DFT results

cubic As1 Ni1 Sc1 (F$\bar{4}$3m) / r2SCAN / highest polar LO phonon frequency 290 cm^-1
trigonal Mg1 O6 Pd1 Te1 (P$\bar{3}$1c) / r2SCAN / highest polar LO phonon frequency 714 cm^-1
monoclinic Nb2 O8 Ti1 Zn1 (P2) / r2SCAN / highest polar LO phonon frequency 850 cm^-1
rhombohedral Nd1 Rb1 Te2 (R$\bar{3}$m) / r2SCAN and r2SCAN+rVV10 / highest polar LO phonon frequency 161 cm^-1
hauerite (MnS$_{2}$) / r2SCAN and PBEsol+U / highest polar LO phonon frequency 263 cm^-1
orthorhombic Cs1 S4 Si1 Tm1 (P2$_{1}$2$_{1}$2$_{1}$) / r2SCAN and r2SCAN+rVV10 / highest polar LO phonon frequency 589 cm^-1
MgMn2Se3 (Immm) / r2SCAN and PBEsol+U / highest polar LO phonon frequency 269 cm^-1
Li2Cu5Si4O14 (P-1) / r2SCAN and HSE06 / highest polar LO phonon frequency 1076 cm^-1
triclinic Ba1 F6 V1 (P$\bar{1}$) / r2SCAN+U and HSE06 / highest polar LO phonon frequency 716 cm^-1
PbO (Pmn21) / r2SCAN and r2SCAN+rVV10 / highest polar LO phonon frequency 535 cm^-1
rhombohedral Cu2 Mg1 S8 Sn3 (R$\bar{3}$m) / r2SCAN / highest polar LO phonon frequency 364 cm^-1
orthorhombic Cr1 F4 Sb1 (Pmn2$_{1}$) / r2SCAN+U and HSE06 / highest polar LO phonon frequency 640 cm^-1
cubic Cl6 Pb1 Rb2 (Fm$\bar{3}$m) / r2SCAN and r2SCAN+rVV10 / highest polar LO phonon frequency 292 cm^-1
orthorhombic Ca2 S3 Sr1 (Immm) / r2SCAN / highest polar LO phonon frequency 333 cm^-1
trigonal Ag1 In1 P2 Se6 (P$\bar{3}$1c) / r2SCAN and r2SCAN+rVV10 / highest polar LO phonon frequency 446 cm^-1
monoclinic Ag1 Ca1 O6 Se2 (C2/c) / r2SCAN and HSE06 / highest polar LO phonon frequency 870 cm^-1
monoclinic Cl6 K2 Te1 (P2$_{1}$/c) / r2SCAN and r2SCAN+rVV10 / highest polar LO phonon frequency 299 cm^-1
cubic Ba2 Ir1 O6 Ta1 (Fm$\bar{3}$m) / r2SCAN / highest polar LO phonon frequency 712 cm^-1
monoclinic Ca1 N1 (C2/m) / r2SCAN and HSE06 / highest polar LO phonon frequency 523 cm^-1
orthorhombic Ba1 O5 Tb2 Zn1 (Pnma) / r2SCAN / highest polar LO phonon frequency 601 cm^-1
monoclinic B1 S4 Sb1 Sn1 (P2$_{1}$) / r2SCAN and r2SCAN+rVV10 / highest polar LO phonon frequency 915 cm^-1
cubic H4 Mg1 Ni1 Yb1 (P2$_{1}$3) / r2SCAN / highest polar LO phonon frequency 1587 cm^-1
tetragonal Ge1 Mo1 O8 Y2 (I$\bar{4}$) / r2SCAN / highest polar LO phonon frequency 885 cm^-1
monoclinic Bi2 Se3 (C2/m) / r2SCAN and r2SCAN+rVV10 / highest polar LO phonon frequency 192 cm^-1